cubic ZrCu4Al (No. 216) by HISS -> N(E) within ~0.4 eV of EF 0.423 states/eV per atom
rhombohedral AgNiTe2 (No. 166), cobalt substitutional on silver (Co_Ag), sublattice concentration 1/7 by GGA-PBEsol -> N(E) within ~0.4 eV of EF 0.557 states/eV per atom